{"formula": "methyl-modified amorphous SiO₂ (SiOCH surrogate, 2.8 Si-CH₃ and 1.4 OH groups/nm²) with O-H* converted to O-MoOCl₃* by MoOCl₄ through HCl elimination", "case": "reaction MoOCl3* + H2 → MoHCl3(OH)*, cell footprint 1.45 nm², gas pressure set to 10 Pa", "xc": "transition-state theory on rev-vdW-DF2//r²SCAN+rVV10", "remark": "not checked against measurements; one patch of a glass that a learned potential made; the product can fall back, so it assumes a further step that takes 1 s; the reference surface relaxed to a lower form; the slab may have a lower form; with estimated vibrations", "log10(net TOF / s⁻¹) at 150 °C, without competing reactions": -21.5, "log10(net TOF / s⁻¹) at 250 °C, without competing reactions": -19.5, "log10(net TOF / s⁻¹) at 350 °C, without competing reactions": -18.3, "log10(net TOF / s⁻¹) at 450 °C, without competing reactions": -17.4}
{"formula": "β-Si₃N₄(0001) surface terminated with 6.0 OH nm⁻² and 6.0 NH nm⁻²", "case": "reaction O-H* + Ru(dmpd)2 → O-Ru(dmpd)* + Hdmpd (Ru(dmpd)2 = bis(2,4-dimethylpentadienyl)ruthenium), cell footprint 1.50 nm², gas pressure set to 10 Pa", "xc": "transition-state theory on optB88-vdW//r²SCAN+rVV10", "remark": "r2SCAN+rVV10 missed its lab check on sticking probabilities; a lower path may exist; the saddle may be that of another motion; the slab has a lower form", "log10(net TOF / s⁻¹) at 150 °C, without competing reactions": -2.5, "log10(net TOF / s⁻¹) at 250 °C, without competing reactions": -1.1, "log10(net TOF / s⁻¹) at 350 °C, without competing reactions": -0.8, "log10(net TOF / s⁻¹) at 450 °C, without competing reactions": -0.8}
{"formula": "amorphous Al2O3 with 7.2 OH per nm²", "case": "reaction O-H* + Mo(MeCp)(CO)2(NO) → O-Mo(CO)2(NO)* + MeCpH (Mo(MeCp)(CO)2(NO) = dicarbonyl(methylcyclopentadienyl)(nitrosyl)molybdenum) at a full inhibitor layer of acetic acid (bound by AcOH + OH* → C2H3O2* + H2O; 5.4 per nm²), less one molecule per cell,, 1.11 nm² cell, gas at 10 Pa", "xc": "transition-state theory on ωB97M-V//r²SCAN+rVV10", "remark": "not checked against measurements; a higher saddle may lie on the way; an unconfirmed saddle; one patch of a glass that a learned potential made; the reference layer relaxed to a lower form; the slab has a lower form; with estimated vibrations", "log10(net TOF / s⁻¹) at 150 °C, without competing reactions": -28.6, "log10(net TOF / s⁻¹) at 250 °C, without competing reactions": -23.5, "log10(net TOF / s⁻¹) at 350 °C, without competing reactions": -20.1}
{"formula": "Ru(0001) (clean surface)", "case": "reaction [C5H14NSi]* + HfCp(OMe)3 → OMe* + [C5H14NSi]Hf(C5H5)(OMe)2* (HfCp(OMe)3 = (cyclopentadienyl)trimethoxohafnium) at a full inhibitor layer of (dimethylamino)trimethylsilane (bound by SiMe3(NMe2) → SiC5H14N* + ½ H2; 1.9 per nm²), cell footprint 1.57 nm², gas pressure set to 10 Pa", "xc": "transition-state theory on rev-vdW-DF2//r²SCAN+rVV10", "remark": "not checked against measurements; an unconfirmed saddle; the product can fall back, so it assumes a further step that takes 1 s; with estimated vibrations", "log10(net TOF / s⁻¹) at 150 °C, without competing reactions": -28.7, "log10(net TOF / s⁻¹) at 250 °C, without competing reactions": -27.0, "log10(net TOF / s⁻¹) at 350 °C, without competing reactions": -25.8}